Li4ScZn12Al12 (I-43m); r2SCAN, from the optical spectrum; intraband plasma frequency: 3.86 eV